Computed values

[DFT-LDA] AlBNSb (space group R3m): density of states within about 0.2 eV of the Fermi level = 0.152 states/eV per atom
[r2SCAN meta-GGA] hexagonal MoSb (space group P6₃/mmc), in the CrSb lattice: density of states within about 0.2 eV of the Fermi level = 0.651 states/eV per atom, mean Fermi velocity = 4.183 10⁵ m/s, spin polarisation near the Fermi level = 13.32 %, largest spin moment on one atom = 1.708 μB